DFT results

r2SCAN on HSE06 geometries gives a Zn atom occupying a Zr lattice site (Zn(Zr)) in monoclinic ZrO2 (charge -1, spin 1/2, about C1 symmetry, nucleus: Zr with 7 O at 2.06 to 2.28 Å, 2.13 Å from the atom with the most spin) (remark: this charge is never the stable one; the isotropic part lacks core polarization; in a test radical the isotropic part was over 25% off the all-electron value) a b(⁹¹Zr) (axial hf coupling, A∥ = a + 2b) of 0.52 MHz.